First-principles data

Task: estimate the r²SCAN+U result for an α-MnMoO4-type CrVO4(110) slab.
Answer: surface energy 0.66 J m⁻²

Task: estimate the r2SCAN meta-GGA result for an orthorhombic Pb3ZrTi2O9(001) slab (Pmm2).
Answer: surface energy 0.66 J m⁻²

Task: estimate the r2SCAN meta-GGA result for a rhombohedral Hf3O(01-12) slab (R-3c).
Answer: surface energy 2.22 J m⁻²

Q: What does r2SCAN meta-GGA give for an inverse spinel NiGa2O4(001) slab (Imma) (remark: may be polar)?
A: The surface energy is 1.84 J m⁻².